First-principles data

orthorhombic CuO (#64) (uniaxial strain ∥ [100]: +1%) was studied in LDA, where its calculated energy gap equals 0.0 eV.

trigonal SrMnWO6 (#149) was studied in r²SCAN+rVV10, where its volume per atom equals 13 Å^3/atom.

cubic AuSnSb (#198) ((001) in-plane biaxial strain of +3%) was studied in r2SCAN, where its volume per atom equals 26 Å^3/atom.

Sn3S (Pmm2) was studied in PBEsol, where its volume per atom equals 26 Å^3/atom.

hexagonal LuIrAl (#189) was studied in HSE06, where its electronic DOS in a window of about ±0.2 eV centered on the Fermi energy equals 0.452 states/eV per atom.

monoclinic C14H10 (#4) (at p = 3 GPa) was studied in r²SCAN+rVV10, where its hole effective mass (harmonic mean over directions) equals 1.627 m_0.

Within rVV10, monoclinic AlGaSe2 (#8) is found to have a compression modulus of 31 GPa.

Within PBEsol, monoclinic BaC2 (#12) is found to have a low-frequency dielectric constant of 11.

rhombohedral LiLa2FeO6 (#148) was studied in MACE-MPA-0 (machine-learned potential) (remark: not the ground state), where its volume per atom equals 12 Å^3/atom.

tetragonal Zr4MoGa3 (#140) (at p = 4 GPa) was studied in r2SCAN, where its electronic DOS in a window of about ±0.4 eV centered on the Fermi energy equals 0.844 states/eV per atom.

Measurements on NaO2Cl (C2/c) find a formation enthalpy of -307.02 kJ/mol (298 K). NaO2Cl (C2/c) was studied in MACE-MPA-0 (machine-learned potential), where its ΔEf equals -0.8 eV atom⁻¹.

rhombohedral ZnSiO3 (#161) was studied in PBEsol+U, where its hole effective mass (harmonic mean over directions) equals 2.325 m_0.